Calculated properties

Q: What does B2GP-PLYP-D3(BJ)//ωB97X-D3(BJ) give for the gas-phase ion-pair formation e⁻ + nBuNH2 → nPr⁻ + CH2NH2⁺ + e⁻ (parent molecule: butylamine) (remark: not checked against measurements)?
A: The minimum energy thermochemically required for the reaction at 0 K is 9.71 eV.

Q: What does CCSD(T)//ωB97X-D3(BJ) give for the CO⁺ + CoI(CO) + 2e⁻ fragmentation channel of gas-phase CoI(CO)$_{2}$ under electron impact (remark: not checked against measurements)?
A: The minimum energy thermochemically required for the reaction at 0 K is 15.03 eV.

Task: estimate the CCSD(T)//ωB97X-D3(BJ) result for the gas-phase ion-pair formation e⁻ + As(NMe2) → As⁻ + NMe2⁺ + e⁻ (remark: not checked against measurements; a ground state's spin is unsure; the ion is taken intact, though it has a lower isomer).
Answer: minimum energy thermochemically required for the reaction at 0 K 10.33 eV

Task: estimate the CCSD(T)//ωB97X-D3(BJ) result for the gas-phase dissociative ionization e⁻ + Ta(NtBu) → Ta + NtBu⁺ (rearranged) + 2 e⁻ (remark: not checked against measurements; an atom's spin-orbit lowering may be too small).
Answer: minimum energy thermochemically required for the reaction at 0 K 12.06 eV

Q: What does B2GP-PLYP-D3(BJ)//ωB97X-D3(BJ) give for the gas-phase dissociative ionization e⁻ + NCl2 → NCl⁺ + Cl + 2 e⁻ (remark: not checked against measurements)?
A: The minimum energy thermochemically required for the reaction at 0 K is 12.68 eV.

Q: What does CCSD(T)//ωB97X-D3(BJ) give for the gas-phase dissociative electron attachment e⁻ + ZrCpCl → ZrCp + Cl⁻ (remark: not checked against measurements; a ground state's spin is unsure)?
A: The minimum energy thermochemically required for the reaction at 0 K is 2.14 eV.

Task: estimate the ωB97M-V//ωB97X-D3(BJ) result for the gas-phase dissociative ionization e⁻ + Mg(OH)(OtBu) → Mg(OH)⁺ + OtBu + 2 e⁻ (remark: not checked against measurements).
Answer: minimum energy thermochemically required for the reaction at 0 K 11.49 eV

Task: estimate the ωB97M-V//ωB97X-D3(BJ) result for the gas-phase ion-pair formation e⁻ + GaH2Ph → GaH2⁺ + Ph⁻ + e⁻ (remark: not checked against measurements).
Answer: minimum energy thermochemically required for the reaction at 0 K 9.55 eV

Task: estimate the ωB97M-V//ωB97X-D3(BJ) result for the gas-phase dissociative ionization e⁻ + GeBr3 → GeBr2⁺ + Br + 2 e⁻ (remark: not checked against measurements).
Answer: minimum energy thermochemically required for the reaction at 0 K 11.01 eV

Q: What does B2GP-PLYP-D3(BJ)//ωB97X-D3(BJ) give for dissociative electron attachment to gas-phase GeF(NH$_{2}$) producing GeF⁻ and NH$_{2}$ (remark: not checked against measurements)?
A: The minimum energy thermochemically required for the reaction at 0 K is 2.95 eV.

Q: What does PBE0-D3(BJ)//ωB97X-D3(BJ) give for the gas-phase dissociative ionization e⁻ + WO2(OiPr)2 → WO2(OiPr)⁺ + OiPr + 2 e⁻ (remark: not checked against measurements)?
A: The minimum energy thermochemically required for the reaction at 0 K is 13.16 eV.

Q: What does ωB97M-V//ωB97X-D3(BJ) give for the gas-phase dissociative ionization e⁻ + MoO2(acac) → MoO2⁺ + acac + 2 e⁻ (acac: acetylacetonato) (remark: not checked against measurements)?
A: The minimum energy thermochemically required for the reaction at 0 K is 13.85 eV.